Simulation summary

Compound & Space group & Functional & Calculated direct–fundamental quasiparticle gap difference (G₀W₀, electron–hole interaction neglected) [eV] \\
\hline
KNbO$_{2}$ & P$\bar{6}$m2 & G0W0 from r2SCAN & 0.40 \\
TiV$_{2}$MoO$_{10}$ & P2$_{1}$ & G0W0 from r2SCAN & 0.18 \\